crystal, symmetry, system, theory, result
LiBiHf2O6 (lithium bismuth hafnium oxide), "Pmc21, orthorhombic", -, DFT (r2SCAN), ρ 8.78 g cm⁻³; energy relative to competing phases 34 meV atom⁻¹; cohesion energy 6.26 eV per atom
ZrVCl6 (zirconium vanadium chloride), "P-31c, trigonal", -, r2SCAN+U+rVV10, volume 24.6 Å³/atom
CsKCa2F6 (cesium potassium calcium fluoride), "Fm-3m, cubic", NM calculation, DFT (r2SCAN), bulk modulus B_0 55 GPa
U2Rh2Sn intermetallic, "P4/mbm, tetragonal", -, DFT (PBE), net magnetization 0.00 μ_B/atom
double perovskite InAgCs2F6, -, -, DFT (r2SCAN), E_f -2.64 eV per atom
Ca2FeGaO5 (calcium iron gallium oxide), "Ima2, orthorhombic", -, DFT (r2SCAN), net magnetization 0.00 μ_B/atom
Bi4Si3O12, P-43m, -, DFT (PBE), E_f -1.75 eV per atom
CsTl2AlF6 (cesium thallium aluminum fluoride), "I4/mmm, tetragonal", -, DFT (r2SCAN), net magnetization 0.00 μ_B/atom
Mn2Pt4HgGa intermetallic, "Cmmm, orthorhombic", -, DFT (PBE), E_f -0.34 eV per atom
CsK2Bi intermetallic, "P63mc, hexagonal", -, r2SCAN+rVV10, ρ 3.61 g cm⁻³; energy relative to competing phases 48 meV atom⁻¹; cohesion energy 1.80 eV per atom
Fe2BeAl intermetallic, "I4/mmm, tetragonal", -, DFT (r2SCAN), volume 11.4 Å³/atom
TaVCo2Sb2 (tantalum vanadium cobalt antimonide), "I-42d, tetragonal", -, DFT (PBE), ρ 9.49 g cm⁻³; cohesion energy 5.02 eV per atom; D(E_F) 0.92 per eV per atom